First-principles data

non-crystalline InGaZnO4, O atom (bonded to 2 In and 1 Ga; 3.20 Å from the defect) at interstitial H (charge -1; as H on metal; nearest metals Ga at 1.8 Å, In at 1.9 Å, Ga at 2.7 Å, Zn at 3.0 Å and In at 3.1 Å) | r2SCAN (remark: not checked against measurements; a learned potential made the glass; usually not the lowest form at this charge; without the cell's charged background, about 0.2 eV higher per unit of positive charge; with the core hole its sign may differ) | initial-state ΔBE(O 1s) vs. the O mean in the defect-free film: -0.36 eV | defect-induced initial-state shift in the O 1s binding energy of the same atom: -0.02 eV
graphene with an adsorbed Pd_2 cluster, lowest flat-lying form | r2SCAN+rVV10 | minimum Pd–Pd distance within the cluster: 2.67 angstrom | shortest interatomic distance to C in the surface: 2.14 angstrom | Q_Bader of the cluster: 0.28 e | ms of the cluster (Hirshfeld, net): 0.0 μ_B | binding energy of the cluster to the surface, relative to the free cluster in the same frozen geometry (positive if bound): 2.24 eV
Cu (111), bare, reaction Ti(NMe2)4 → C8H23N4Ti* + H* (by C-H scission; Ti(NMe2)4 = tetrakis(dimethylamido)titanium), 0.88 nm² cell, gas at 10 Pa | transition-state theory on r2SCAN+rVV10 (remark: this method missed its lab check on sticking probabilities; crowded by its periodic images; with estimated vibrations) | Arrhenius Ea of the reaction from the adsorbed state at 250 °C: 0.81 eV | log10(A / s⁻¹) for the reaction from the adsorbed state at 250 °C: 13.6 | lg(k/s⁻¹) for the reaction starting from the adsorbed state, 250 °C: 5.8 | log10 of the rate constant of the reverse reaction in s⁻¹ at 250 °C: 8.4 | log10 of the reactive uptake coefficient at 250 °C: -2.0
beta-silicon nitride, Zr-on-Si substitution (Zr_Si) | HSE06 (remark: less sure for a partly filled d or f shell; the carriers may be the host's own; a charge may not be stable; the host's gap may be too narrow) | ε(2−/4−) − Ev: 5.43 eV | Ec − ε(2−/4−): 0.33 eV
Ta in Im-3m, randomly placed Al atoms on Ta sites, 3.0 per 100 lattice sites | PBEsol | r.m.s. atomic displacement √⟨u²⟩ relative to the lattice sites: 0.02 angstrom | largest principal strain against the perfect crystal at equal volume (in any cell, uncertain by up to 2 points): 0.2 %
anatase polymorph of TiO2, (100) film at -0.5% biaxial strain, space group Imma, the ideal anatase cell's axes, single domain at 0 K and fixed strain | PBEsol (remark: the same calculation in r2SCAN+rVV10 missed its lab check) | average static dielectric constant: 51.1 | static out-of-plane permittivity: 67.2 | static k-value in the a direction: 67.2 | b-axis static k value: 57.2 | static permittivity parallel to the c axis: 28.9
CH3CH2CHC* decomposition to CH3CHCHC* + H* on TiSi(210) | non-spin-polarized r2SCAN+rVV10//rev-vdW-DF2 (remark: the same calculation in rev-vdW-DF2 missed its lab check; these minima needn't be the lowest) | ΔE‡_fwd relative to the local minimum adjoining the TS on the reactant side: 0.362 eV | reverse reaction barrier, Eb,rev, from the minimum reached by downhill relaxation from the TS to the product side: 0.037 eV
In on Ge's site in free-standing monolayer GeS (puckered) | dielectric-dependent range-separated hybrid r2SCAN | highest stable charge state: 1 e | lower limit of the stable charge-state range: -1 e
adsorbed CH3C(CH2)NH2 on the Ni-terminated (100) surface of δ-Ni2Si (axis convention b < a < c) | detailed balance with unit sticking on RPBE//rev-vdW-DF2 (remark: the same calculation in rev-vdW-DF2 missed its lab check on binding energies) | log10 of the rate constant for desorption in s⁻¹ at 200 °C: 10.3 | log10 of the rate constant for desorption in s⁻¹ at 300 °C: 11.7 | log10 of the rate constant for desorption in s⁻¹ at 400 °C: 12.6
gaseous Ru(dmpd), name: (2,4-dimethylpentadienyl)ruthenium | ωB97M-V//ωB97X-D3(BJ) | ΔEel(doublet → quartet): 0.32 eV
Sc-substituted wurtzite GaN (16.7% cation-site substitution), (0001) film at -2% biaxial strain, one quasi-random Ga40Sc8N48 cell, uniform polarization reversal through the layered hexagonal structure | r2SCAN (remark: the same calculation in r2SCAN+rVV10 missed its lab check; real films switch at far lower fields) | intrinsic coercive field from max. dE/dP along the path, forward switching: 44.3 MV/cm | backward intrinsic coercive field (maximum-slope estimate from the switching path): 43.9 MV/cm
HfSiO4 in I41/amd, interstitial H next to interstitial H, charge -1, spin 1/2, about C2 symmetry | HSE06 (remark: this charge is never the stable one) | spin population summed over all H atoms: 0.65 electrons | spin population summed over all Hf atoms: 0.02 electrons | spin population summed over all O atoms: 0.26 electrons | spin population summed over all Si atoms: 0.07 electrons
gaseous LaHCl2, name: dichlorohydridolanthanum | ωB97M-V//ωB97X-D3(BJ) | energy of the relaxed cation relative to the cation at the neutral geometry: -0.74 eV | E(anion//anion) − E(anion//neutral): -0.08 eV
iridium oxide in P42/mnm, interstitial Ru atom (Ru_i) | r2SCAN | net Bader charge of ruthenium: 1.34 e | μ(Ru): 0.0 μ_B | relaxation volume: 13.1 Å3 | shortest Ru-O interatomic distance: 1.99 angstrom | shortest Ru-Ir interatomic distance: 2.44 angstrom
aqueous oxidation of the Si-Si bond of SiH(OSiH3)(SiH3)-SiH3 (a cluster model of silicon's native oxide) by H2O2, 3 further explicit waters, etchant at 1 mol/L, multistep oxidation | ωB97M-V/C-PCM//B3LYP-D4 (remark: this method missed its lab check; the change with temperature is unreliable) | log10 of the Eyring rate constant per bond (s⁻¹) at 80 °C and 1 M etchant: -3.8
isolated neutral P–Cr atom pair, lowest electronic state found, spin-unrestricted | scalar-relativistic r2SCAN (remark: spin-contaminated, so the true ground state's may differ) | number of excess majority-spin electrons at a distance of 0.6 Å: 1 | number of excess majority-spin electrons at a distance of 0.7 Å: 1 | number of excess majority-spin electrons at a distance of 1.8 Å: 3 | number of excess majority-spin electrons at a distance of 2 Å: 3